Crystal  Space group  Method  Volume [A^3/atom]
UCuSb2  P4/nmm, No. 129  DFT-LDA  21